Computed values

HSE06+BSE predicts that magnesium orthosilicate in P-3m1 (+1.2% strain applied along the [11-20] axis) has a real part of the complex refractive index at 589 nm with excitonic effects of 1.751. In the lab, unstrained Mg2SiO4 (forsterite) shows a refractive index of 1.67 (at 589 nm, single value for birefringent crystal).

HSE06+BSE predicts that SrGaH5 in F-43m has a real part of the complex refractive index at 589 nm with excitonic effects of 2.492.